First-principles data

compound; symmetry; functional; remark; heat of formation [eV/atom]; experimental value
Al4Si4As3P; Cm; SOGGA; doubtful: it includes the strain energy of another functional's geometry; -0.19; -
Sn₄Mn₄InLi₃; I4mm; rev-vdW-DF2; doubtful: it includes the strain energy of another functional's geometry; 0.08; -
ScRhS; F-43m; optB88-vdW; -; -1.20; -
Cd3N2; R-3c; PBEsol; -; 0.50; Cd3N2 (Ia-3): formation enthalpy 158 kJ/mol (298 K)